Crystal & Case & Method & Remark & Ground-state intrinsic atomic orbital (IAO) charge on the oxygen atom [e] \\
\hline
non-crystalline HfO$_2$ on top of a single WSe$_2$ monolayer & O atom (bonded to 4 Hf at 2.07 to 2.44 Å; 5.1 Å from the defect's centre; 3.0 Å into the amorphous HfO2 from the interface) at an O vacancy (charge 0; 6.4 Å into the amorphous HfO2 from the interface) in a stack & HSE06 on HSE06+D3(BJ) geometries & one small model of the interface & -0.81 \\